Computed values

Compound & Symmetry & Case & Method & Remark & Result \\
\hline
Ru2CuAl3 & P4/nmm & - & SevenNet-l3i5 (machine-learned potential) & without LO-TO splitting & maximum zone-center phonon frequency (no LO-TO splitting) 356 cm-1 \\
BiInSb2Se6 & Cm & sheet, 2 layers & SCAN+rVV10 & doubtful & ionisation energy 5.44 eV \\
CdHg₂S₃ & Imm2 & (1 0 0)-oriented surface, film thickness 10.4 Å & WC & doubtful: it includes the strain energy of another functional's geometry & γ_surf 0.37 J/m² \\
InAl3Sb4 & Cm & (010) surface, 4.4 Å film & HSE06 & - & theoretical VBM–CBM gap 1.96 eV \\
ordered InP₀.₅As₀.₅ & Cm & neutral As vacancy defect (Vac_As) (site 3 of 4), 32 atoms per supercell, pure elements as reference & PET-OMAD-S (machine-learned potential) & - & defect formation energy 2.31 eV \\
chalcopyrite silver aluminum selenide & I4̄2d & Ga at the Ag position (Ga_Ag), on 1 of 8 sublattice sites & PBEsol & - & theoretical gap between the highest occupied and lowest unoccupied levels 0.000 eV \\
Ca₂GaAl₂ & C2/m & Zn at the Ga position (Zn_Ga), on 1 of 6 sublattice sites & PET-MAD-S 1.6 (machine-learned potential) & - & energy of substitution 0.51 eV \\
La₄N₂O & R3̄m & (112̄0)-oriented surface, film thickness 7.2 Å & vdW-DF-cx & - & density of states N(E) averaged over approximately EF ± 0.2 eV 0.680 states/eV per atom \\
Bi2Se2Te & R3m & sheet, 2 layers & LDA & - & me* 0.09 mₑ \\
Ta₃VCr₇Al & P3m1 & - & r2SCAN & - & cell parameter a 4.857 Å; lattice parameter c 7.975 Å \\
In₆Al₅GeP₁₀Sb₂ & Cm & dopants on nearby sites & LDA & doubtful: it includes the strain energy of another functional's geometry & pair association energy (negative favors association) 0.100 eV \\
Sr3CoPtO6 & R-3c & Ga substituting for Pt, 1 in 4 & PBEsol & - & total magnetic moment per cell 13 μB; largest local spin magnetic moment μ_spin 2.590 μB \\